Computed values

At the optB88-vdW//rev-vdW-DF2 level, Al(CH$_{3}$)$_{2}$ClI on Al-terminated gamma-TiAl(110) (remark: the same calculation in rev-vdW-DF2 missed its lab check) shows an E$_{form}$ (ref. Al(s), CH$_{4}$(g), HCl(g), HI(g), H$_{2}$(g)) of -2.82 eV. At the TASK on r2SCAN+rVV10 geometries level, 2H-MoS$_{2}$ (P63/mmc) with 12.5% of the Mo atoms replaced by Nb (2.3×10²¹ cm⁻³) (neutral dopants periodically arranged in the layered bulk, cell fixed to the undoped r2SCAN+rVV10 one, spin-orbit interaction omitted) (remark: not checked against measurements) shows a hole–dopant scattering potential (rms matrix element × cell volume) for states 1.14 Å⁻¹ apart and 0.90 eV from the band edge of 69 eV Å³. At the PBEsol level, H in hcp Ru at the symmetric tilt grain boundary with boundary plane (11-21) and rotation axis [1-100] (0.84 nm² per solute atom) (remark: the same calculation in r2SCAN missed its lab check) shows a minimum segregation energy over all sites, relative to an interstitial site in bulk Ru (negative if bound) of 0.01 eV. At the LAK on r2SCAN geometries level, a Zn atom (bonded to 4 O; 3.38 Å from the defect) at an O vacancy holding one H (charge +1; as H on metal; the missing O was bonded to 3 In; nearest metals In at 1.9 Å, In at 2.1 Å, In at 2.1 Å, Zn at 3.2 Å and Zn at 3.4 Å) in low-density a-InGaZnO$_{4}$ (ρ = 4.75 g/cm³) (remark: such values missed their lab check; a learned potential made the glass) shows a C_Q(⁶⁷Zn) of 36.8 MHz.